Calculations on a complex of C substituting for O and C substituting for O in ordered Hf0.5Zr0.5O2 [#7] (polar orthorhombic phase, Hf and Zr in alternate (001) planes, charge +1, spin 1/2, on the O site with 2 Hf and 2 Zr at a mean 2.19 Å and the O site with 2 Hf and 2 Zr at a mean 2.19 Å, about C1 symmetry, nucleus: Zr with 6 O at 1.97 to 2.43 Å and 2 C at 2.28 to 2.32 Å, 2.28 Å from the atom with the most spin) with DD-PBE0 on HSE06 geometries (remark: hardly checked against measurements for such a metal; this charge is never the stable one; the orbital term is left out, and may be large; the isotropic part lacks core polarization) yield a b(⁹¹Zr) (axial hf coupling, A∥ = a + 2b) of -6.54 MHz.

Calculations on a complex of F substituting for O and a F interstitial in monoclinic zirconium oxide (charge +1, spin 1/2, on the O site with 3 Zr at a mean 2.09 Å, about C1 symmetry, nucleus: Zr with 7 O at 2.05 to 2.27 Å, 3.53 Å from the atom with the most spin) with DD-PBE0 on HSE06 geometries (remark: the isotropic part lacks core polarization) yield a b(⁹¹Zr) (axial hf coupling, A∥ = a + 2b) of -0.11 MHz.